First-principles data

r2SCAN-D4/SMD//B3LYP-D4 predicts that the aqueous cleavage of the B-F bond of [B(OH)3-F]⁻ by acid hydrolysis with H3O⁺ (3 further explicit waters, etchant at 1 mol/L, dissociative path) (remark: this method missed its lab check; the change with temperature is unreliable) has a log10 of the Eyring rate per bond in s⁻¹ (80 °C, 1 mol/L of etchant) of 7.2 and a log10 of the Eyring rate per bond in s⁻¹ (160 °C, 1 mol/L of etchant) of 7.7.

PBE0-D3(BJ)/SMD//B3LYP-D4 predicts that the aqueous cleavage of the Zn-O bond of Zn(OH)(H2O)2-OZn(OH)(H2O)2 (a cluster model of an oxide of In, Ga, Zn or Sn, such as IGZO or ITO) by HF2⁻ with NH4⁺ (with 3 extra waters treated explicitly, 1 mol L⁻¹ preassembled etchant, metal first coordinates the incoming group) (remark: this method missed its lab check; the change with temperature is unreliable; the metal has fewer neighbors than in many solids, so may react far more easily than its film; the metal may hold too few waters; ωB97M-V's barriers on metals are below measured ones; forms with a further bridge, which can be much lower, were left out) has a log10 of the Eyring rate per bond in s⁻¹ (80 °C, 1 mol/L of preassociated etchant) of 7.1.

ωB97M-V/C-PCM//B3LYP-D4 gives the Sn-O bond-breaking step in wet etching of a tin-oxo resist by aqueous HCl (cluster model Sn(OH)₃-OSn(OH)₂CH₃) (with 3 extra waters treated explicitly, 1 mol L⁻¹ preassembled etchant, metal first coordinates the incoming group) (remark: this method missed its lab check; the change with temperature is unreliable; the metal has fewer neighbors than in many solids, so may react far more easily than its film; the metal may hold too few waters; ωB97M-V's barriers on metals are below measured ones; forms with a further bridge, which can be much lower, were left out) a log10 of the Eyring rate per bond in s⁻¹ (80 °C, 1 mol/L of preassociated etchant) of 8.3.

LC-ωPBE-D3(BJ)/SMD//B3LYP-D4 predicts that aqueous-phase HCl attack on a GeH(GeH₃)₂–H cluster representing germanium with cleavage of the Ge–H bond (reactants plus 3 explicit H2O, preformed etchant complex conc. 1 M, direct non-adduct route) (remark: this method missed its lab check; the change with temperature is unreliable; ωB97M-V's barriers for Ge and SiGe are far above those from measured etch rates) has a log10 of the Eyring rate per bond in s⁻¹ (80 °C, 1 mol/L of preassociated etchant) of -6.1.

PBE0-D3(BJ)/SMD//B3LYP-D4 gives the aqueous cleavage of the Si-O bond of Si(NH2)2(OH)-OSiH3 (a cluster model of silicon oxynitride) by water (3 further explicit waters, in pure water, associative path) (remark: this method missed its lab check; the change with temperature is unreliable; probably overstates the barrier, as another protonated group would leave first) a log10 of the Eyring rate per bond in s⁻¹ (80 °C, in pure water) of 2.2 and a log10 of the Eyring rate per bond in s⁻¹ (160 °C, in pure water) of 3.7.

r2SCAN-D4/SMD//B3LYP-D4 gives the aqueous cleavage of the Si-O bond of Si(OH)3-OAl(OH)3⁻ (a cluster model of a silicate of Al) by H3PO4 (3 additional explicit water molecules, 1 M etchant, associative mechanism) (remark: this method missed its lab check; the change with temperature is unreliable; the metal has fewer neighbors than in many solids, so may react far more easily than its film; the metal may hold too few waters; forms with a further bridge, which can be much lower, were left out) a log10 of the Eyring rate per bond in s⁻¹ (80 °C, 1 mol/L of etchant) of 1.2 and a log10 of the Eyring rate per bond in s⁻¹ (160 °C, 1 mol/L of etchant) of 3.3.

PBE0-D3(BJ)/SMD//B3LYP-D4 predicts that Si(SiH₃)F₂-H + F⁻ (aqueous Si-H cleavage, Si cluster model) (3 additional explicit water molecules, 1 M etchant, associative mechanism) (remark: this method missed its lab check; the change with temperature is unreliable) has a log10 of the Eyring rate per bond in s⁻¹ (80 °C, 1 mol/L of etchant) of -1.0.

r2SCAN-D4/SMD//B3LYP-D4 predicts that the aqueous cleavage of the In-N bond of In(OH)2(H2O)-NHIn(OH)2(H2O) (a cluster model of InN) by H2O2 (keeping its O-O bond) (3 further explicit waters, etchant at 1 mol/L, a path on which the metal first binds the new group) (remark: this method missed its lab check; the change with temperature is unreliable; the metal has fewer neighbors than in many solids, so may react far more easily than its film; the metal may hold too few waters; ωB97M-V's barriers on metals are below measured ones; forms with a further bridge, which can be much lower, were left out) has a log10 of the Eyring rate per bond in s⁻¹ (80 °C, 1 mol/L of etchant) of 3.3.